We ran r2SCAN shifted to the HSE06 gap on Au1 Cs1 O2 (Cmcm) and found that its refractive index at long wavelengths is 1.85, its electronic permittivity is 3.44, its refractive index at 589 nm is 1.90, its birefringence at long wavelengths is 0.397, its birefringence at 589 nm is 0.448 and its Abbe number is 24.

We ran r2SCAN+U shifted to the HSE06 gap on As1 Cd1 Co1 H1 O5 (Pnma) and found that its refractive index at long wavelengths is 1.87, its electronic permittivity is 3.50, its refractive index at 589 nm is 1.91, its birefringence at long wavelengths is 0.040, its birefringence at 589 nm is 0.044 and its onset of direct absorption at 1 per μm is 4.07 eV.

When F1 Rb3 Te1 (Pm-3m) is calculated with r2SCAN+rVV10 shifted to the HSE06 gap, the refractive index at long wavelengths is 1.91, the electronic permittivity is 3.65, the refractive index at 589 nm is 2.01, the Abbe number is 12, the onset of direct absorption at 1 per μm is 3.18 eV and the theoretical onset above band gap is 0.02 eV.

We ran r2SCAN+U shifted to the HSE06 gap on F5 Mn1 Rb3 (I4/mcm) and found that its refractive index at long wavelengths is 1.45, its electronic permittivity is 2.11, its refractive index at 589 nm is 1.46, its birefringence at long wavelengths is 0.003, its birefringence at 589 nm is 0.003 and its Abbe number is 81.

We ran r2SCAN+rVV10 shifted to the HSE06 gap on PaO2Br (Cmcm) and found that its refractive index at long wavelengths is 2.06, its electronic permittivity is 4.25, its refractive index at 589 nm is 2.13, its birefringence at long wavelengths is 0.106, its birefringence at 589 nm is 0.142 and its Abbe number is 20.

When Br4 Ca1 (P-1) is calculated with r2SCAN+rVV10 shifted to the HSE06 gap, the refractive index at long wavelengths is 2.21, the electronic permittivity is 4.89, the refractive index at 589 nm is 2.43, the birefringence at long wavelengths is 1.132, the birefringence at 589 nm is 1.549 and the onset of direct absorption at 1 per μm is 3.12 eV.

We ran r2SCAN+rVV10 shifted to the HSE06 gap on Pa1 Rb3 Sc3 Te8 (R-3m) and found that its refractive index at long wavelengths is 2.48, its electronic permittivity is 6.17, its refractive index at 589 nm is 2.71, its birefringence at long wavelengths is 0.251, its birefringence at 589 nm is 0.374 and its onset of direct absorption at 1 per μm is 1.80 eV.

We ran r2SCAN shifted to the HSE06 gap on Hg1 Li2 S2 (C2/m) and found that its refractive index at long wavelengths is 2.08, its electronic permittivity is 4.31, its refractive index at 589 nm is 2.16, its birefringence at long wavelengths is 0.568, its birefringence at 589 nm is 0.656 and its Abbe number is 17.